{"formula": "bare Mo(110) versus bare amorphous Al2O3", "case": "initial uptake of MoF6 with no inhibitor, precursor at 10 Pa", "xc": "transition-state theory on r2SCAN+rVV10 (no better than guessing on published processes)", "remark": "this method missed its lab check on sticking probabilities; first steps on ideal surfaces, not a film's selectivity; one patch of a glass that a learned potential made; this approach missed its lab check on selectivity; uptake on Mo(110) may be too high; uptake on bare Al2O3 may be too high", "log10 of the uptake rate on Mo(110) over that on bare Al2O3 (250 °C)": 0.0, "log10 of the uptake rate on Mo(110) over that on bare Al2O3 (400 °C)": 0.0, "log10 of the uptake rate on Mo(110) over that on bare Al2O3 (550 °C)": 0.0}